With r2SCAN+rVV10, we obtain for K2TlInCl4 in P2/m, monoclinic an energy above hull of 53 meV/atom, a cohesive energy of 3.17 eV/atom, a density of 3.59 g/cm³ and a formation energy with spin-orbit coupling of -1.639 eV/atom.